{"compound": "ZrS2", "system": "sheet, two layers, parallel, S over a deeper S", "method": "HSEsol", "theoretical smallest valence-to-conduction band gap at the same k-point [eV]": 2.490}
{"compound": "SnS2 (tin sulfide)", "system": "ultrathin sheet, bilayer, 180° twist, S on top of S", "method": "HSEsol", "theoretical smallest valence-to-conduction band gap at the same k-point [eV]": 2.508}
{"compound": "PtSe2 (platinum selenide)", "system": "ultrathin sheet", "method": "DFT-LDA", "theoretical smallest valence-to-conduction band gap at the same k-point [eV]": 1.578}
{"compound": "CaCl2 (calcium chloride)", "system": "ultrathin sheet, bilayer, 180° twist, Cl on top of Cl", "method": "PBE+D3(BJ)", "theoretical smallest valence-to-conduction band gap at the same k-point [eV]": 5.847}
{"compound": "MoSe2 (molybdenum selenide)", "system": "ultrathin sheet, 2L, parallel orientation, Se eclipsing Se", "method": "HSE06@PBE", "theoretical smallest valence-to-conduction band gap at the same k-point [eV]": 2.099}
{"compound": "SeTeW", "system": "ultrathin sheet, 2L, parallel, top-layer Te over bottom-layer Se", "method": "BLYP", "theoretical smallest valence-to-conduction band gap at the same k-point [eV]": 0.792}
{"compound": "PbHgTe2 (lead mercury telluride)", "system": "ultrathin sheet, 2L, parallel orientation, Te eclipsing Te", "method": "r2SCAN+D3(BJ)", "remark": "doubtful", "theoretical smallest valence-to-conduction band gap at the same k-point [eV]": 0.613}
{"compound": "InSe", "system": "sheet, two layers, turned 180°, Se over Se", "method": "rev-vdW-DF2", "theoretical smallest valence-to-conduction band gap at the same k-point [eV]": 1.085}